[PET-MAD-S 1.6 (machine-learned potential)] ScZr2Al [I4/mmm, tetragonal]: min. optical phonon freq. at Γ (imag. as negative) = 82.84 cm^-1
[N12] VFeCoGa [F-43m, cubic]: min. optical phonon freq. at Γ (imag. as negative) = 216.4 cm^-1
[HISS] NaRuF6 [R-3, rhombohedral] (remark: doubtful: it relaxed to a cell whose proportions differ from the given one's by over 8%): min. optical phonon freq. at Γ (imag. as negative) = 22.72 cm^-1
[r2SCAN+D3(BJ)-ATM] lithium niobite (LiNbO2), ε_[11-20] = -3%, uniaxial: min. optical phonon freq. at Γ (imag. as negative) = 73.41 cm^-1, ⟨ε_∞⟩ = 8.187, long-wavelength refractive index n_∞ averaged over polarisation directions = 2.861
[HSE06 hybrid DFT] Al4SiC4 [P63mc], -1.5% biaxial strain in the (0001) plane: min. optical phonon freq. at Γ (imag. as negative) = 84.30 cm^-1
[GGA-PBEsol] Mg3Zr2 [R-3m, rhombohedral], +3% equibiaxial strain in (0001), other strain components zero: min. optical phonon freq. at Γ (imag. as negative) = 63.27 cm^-1
[GGA-PBEsol] ScTaGa [P4/nmm, tetragonal]: min. optical phonon freq. at Γ (imag. as negative) = 110.9 cm^-1
[optB88-vdW] Cd5SnS5Te [P3m1, trigonal]: min. optical phonon freq. at Γ (imag. as negative) = 21.38 cm^-1
[GGA-PBEsol] KTlPb2Cl6 [R3, rhombohedral], +3% (10-10) biaxial strain: min. optical phonon freq. at Γ (imag. as negative) = 38.20 cm^-1, ⟨ε_∞⟩ = 3.860, long-wavelength refractive index n_∞ averaged over polarisation directions = 1.965
[GFN1-xTB (tight binding)] Al6As5Sb [P3m1, trigonal]: min. optical phonon freq. at Γ (imag. as negative) = -31.54 cm^-1
[HISS] Ta3Mg [P4/mmm], on the lattice of Ta3In: min. optical phonon freq. at Γ (imag. as negative) = 106.7 cm^-1
[GGA-PBEsol] NaAlZrO4 [I-4, tetragonal]: min. optical phonon freq. at Γ (imag. as negative) = 128.3 cm^-1
[SOGGA] KRbLaYTe4 [P2/m, monoclinic]: min. optical phonon freq. at Γ (imag. as negative) = 44.20 cm^-1
[MACE-MPA-0 (machine-learned potential)] Hf3SnH [Pm-3m, cubic]: min. optical phonon freq. at Γ (imag. as negative) = 119.0 cm^-1
[r2SCAN meta-GGA] ordered Cd0.2Hg0.2Zn0.6Te [R3m, rhombohedral]: min. optical phonon freq. at Γ (imag. as negative) = 20.14 cm^-1, 300 K lattice thermal conductivity (LTC) transverse to the c axis = 2.932 W m⁻¹ K⁻¹
[PET-OMat-S (machine-learned potential)] Zr2AuCu [P4/mmm, tetragonal] (remark: doubtful: it relaxed to a cell whose proportions differ from the given one's by over 8%): min. optical phonon freq. at Γ (imag. as negative) = 76.83 cm^-1
[r2SCAN meta-GGA] HfRuCuSi2 [I-4m2, tetragonal]: min. optical phonon freq. at Γ (imag. as negative) = 114.9 cm^-1
[GGA-PBEsol] ordered Mg0.2Hg0.8Se0.2Te0.8 [R3m, rhombohedral]: min. optical phonon freq. at Γ (imag. as negative) = 16.47 cm^-1
[r2SCAN meta-GGA] CsKAgSb [P2_1/m, monoclinic], -3.6% (001) biaxial strain: min. optical phonon freq. at Γ (imag. as negative) = 38.25 cm^-1
[r2SCAN meta-GGA] CdHgSeTe [P3m1]: min. optical phonon freq. at Γ (imag. as negative) = 18.74 cm^-1
[DFT-LDA] ZrPd3B [Pm-3m, cubic]: min. optical phonon freq. at Γ (imag. as negative) = -94.47 cm^-1
[GGA-PBEsol] Mn2CoGe [F-43m, cubic], +1.5% [001] uniaxial strain, lateral dimensions fixed (remark: doubtful): min. optical phonon freq. at Γ (imag. as negative) = 208.2 cm^-1
[r2SCAN+D4] LiLa2CuO2S2 [P-4m2], +0.8% biaxial strain in the (100) plane: min. optical phonon freq. at Γ (imag. as negative) = 68.35 cm^-1, ⟨ε_∞⟩ = 5.767, long-wavelength refractive index n_∞ averaged over polarisation directions = 2.401
[GGA-PBEsol] SnHfO4 [Pmn2_1, orthorhombic]: min. optical phonon freq. at Γ (imag. as negative) = 84.53 cm^-1, average κ_L at room temperature = 19.32 W m⁻¹ K⁻¹
[r2SCAN meta-GGA] W3VSi2C6 [P3m1, trigonal]: min. optical phonon freq. at Γ (imag. as negative) = 40.33 cm^-1
[SevenNet-l3i5 (machine-learned potential)] Sn5Se7 [C2/m]: min. optical phonon freq. at Γ (imag. as negative) = -43.89 cm^-1
[GGA-PBEsol] CdAl4As4S [R3m, rhombohedral], -0.75% (0001) biaxial strain: min. optical phonon freq. at Γ (imag. as negative) = 38.81 cm^-1, average κ_L at room temperature = 15.99 W m⁻¹ K⁻¹, 300 K lattice thermal conductivity (LTC) transverse to the c axis = 20.21 W m⁻¹ K⁻¹, average κ_L at room temperature (isotopically pure) = 16.20 W m⁻¹ K⁻¹
[GGA-PBEsol] BaRhSiO6 [P312, trigonal] (remark: doubtful): min. optical phonon freq. at Γ (imag. as negative) = 89.23 cm^-1
[MACE-MPA-0 (machine-learned potential)] mercuric telluride [P3_221, trigonal]: min. optical phonon freq. at Γ (imag. as negative) = 23.56 cm^-1
[GGA-PBEsol] K2AcYSe4 [P2/m, monoclinic]: min. optical phonon freq. at Γ (imag. as negative) = 56.12 cm^-1, ⟨ε_∞⟩ = 5.395, long-wavelength refractive index n_∞ averaged over polarisation directions = 2.323
[GGA-PBEsol] MgTiRuIr [F-43m, cubic]: min. optical phonon freq. at Γ (imag. as negative) = 161.0 cm^-1
[r2SCAN meta-GGA] ordered GaAs0.4Sb0.6 [R3m, rhombohedral]: min. optical phonon freq. at Γ (imag. as negative) = 37.04 cm^-1